Simulation summary

Crystal, Symmetry, System, Functional, Result
Cu5FeAg10, P4mm, intermediate pair configuration, PBEsol+DMFT, long-time d-shell moment in the paramagnet (maximum over sites) 2.532 μB; largest instantaneous d-electron local moment 2.680 μB
TiNi5Si, P4/mmm, "neutral Si-on-Ti antisite, 28-atom cell", DFT (r2SCAN), average outward relaxation of the first-neighbor shell around the defect -0.038 Å; maximum atomic displacement in the host lattice 0.048 Å
NbO-type WN(110) slab, -, 6.7 Å thick film, r²SCAN+SOC, γ_surf 3.61 J m-2
TaTi2Si4Ge2, C2, -, DFT (r2SCAN), atomic volume 14.7 Å³/atom